Simulation summary

Compound & Space group & experiment & Theory & Result \\
\hline
Sr4La2Co2TiO11 & Immm & - & r2SCAN & density 5.79 g/cm³; energy above competing phases 17 meV/atom; cohesive energy 5.93 eV/atom \\
InTeS & P21/c & - & r2SCAN+rVV10 & bulk modulus 37 GPa \\
Ni12GaTe20Cl3 & P-3m1 & - & vdW-DF-cx & density 6.73 g/cm³; energy above competing phases 27 meV/atom; states at Fermi level 0.51 per eV per atom \\
NpNbC2 & R-3m & - & r2SCAN & mean surface energy of the equilibrium shape 1.50 J/m²; flatness of the equilibrium shape 1; elongation of the equilibrium shape 1.06; formation energy of a 5 nm particle -0.355 eV per atom \\
Cs2K2MgIn2As4 & Pccm & - & r2SCAN & density 4.01 g/cm³; energy above competing phases 19 meV/atom; cohesive energy 2.57 eV/atom \\
Cu6PtO8 & P-1 & - & r2SCAN & formation energy -0.7 eV per atom \\
KLa2Te3 & P-3m1 & - & r2SCAN & bulk modulus 33 GPa \\
TlIn18Sb5S36 & Pm & - & HSEsol & formation energy -0.5 eV per atom \\
La2CdSe4 (112) surface & I-42d & - & r2SCAN+rVV10 & surface energy 0.6 J/m² \\
chalcopyrite LiAlTe2 (102) surface & - & - & r2SCAN+rVV10 & surface energy 0.5 J/m² \\
Ruddlesden-Popper Ba2SnO4 & - & - & HSE06 & computed least direct gap 4.71 eV; computed band gap with spin-orbit coupling 4.36 eV \\
4H-GaAs & - & GaAs (F-43m): formation enthalpy -71 kJ/mol, or -0.368 eV/atom (298 K) & LDA & formation energy -0.3 eV per atom \\